Calculations on Ga3SiTe2 in R3m with r2SCAN+D4 yield a net moment of 0.0 μB/atom. With DFT (r2SCAN), we obtain for orthorhombic Pd2CuZn2Ga in Pmc21 a net moment of 0.0 μB/atom. With DFT (r2SCAN), we obtain for tetragonal VO2 in I-4m2 a net moment of 0.0 μB/atom. Calculations on tetragonal MgZn(CN2)2 in I-42d with r2SCAN+rVV10 yield a net moment of 0.0 μB/atom. Calculations on trigonal GaAsHI in P3m1 with HSE06+D3 yield a net moment of 0.0 μB/atom. Calculations on GeSiB2As4O13 in P1 with r2SCAN0 yield a net moment of 0.0 μB/atom. With r2SCAN+U, we obtain for monoclinic CsNaV2Si4O12 in C2/m a net moment of 0.0 μB/atom. With DFT-PBEsol, we obtain for trigonal Zn4Zr3TiN8 in P3m1 a net moment of 0.0 μB/atom. With r2SCAN+rVV10, we obtain for trigonal CdSnTe2 in P3m1 a net moment of 0.0 μB/atom. Calculations on Al2VO5 in C2/c with DFT (r2SCAN) yield a net moment of 0.0 μB/atom. With hybrid DFT (HSE06), we obtain for orthorhombic ZrTi3O8 in C222 a net moment of 0.0 μB/atom. With PBE0, we obtain for orthorhombic LuZn2Hf2F15 in C222 a net moment of 0.0 μB/atom. Calculations on trigonal InBr3 in P-3 with DFT (r2SCAN) yield a net moment of 0.0 μB/atom. With DFT (r2SCAN), we obtain for Re4Os2Ir in Cmcm a net moment of 0.0 μB/atom. With DFT (r2SCAN), we obtain for hexagonal BaNb3O6 in P-62m a net moment of 0.0 μB/atom. With r2SCAN+rVV10, we obtain for trigonal Sb6Te2Se in P-3m1 a net moment of 0.0 μB/atom. Calculations on rhombohedral Ti6NbN7 in R-3 with DFT (r2SCAN) yield a net moment of 0.0 μB/atom. With DFT (r2SCAN), we obtain for orthorhombic SrLaRh2O6 in Pmn21 a net moment of 0.1 μB/atom. Calculations on rhombohedral Sc7As4Te3 in R-3m with DFT-PBEsol yield a net moment of 0.0 μB/atom. Calculations on orthorhombic K3NaMg2Ge2O8 in Pca21 with r2SCAN+rVV10 yield a net moment of 0.0 μB/atom. With r2SCANh, we obtain for orthorhombic Pb4Lu2O7 in Iba2 a net moment of 0.0 μB/atom. With DFT (r2SCAN), we obtain for Si7P9H3 in P3 a net moment of 0.0 μB/atom. With r2SCAN+rVV10, we obtain for NaInSb4 in C2 a net moment of 0.0 μB/atom. With DFT (r2SCAN), we obtain for SnNb2O5F in Pmm2 a net moment of 0.0 μB/atom.